Computed values

We ran HSE06 on Rb2TlInBr6 (Fm-3m) and found that its computed minimum direct band gap is 3.02 eV.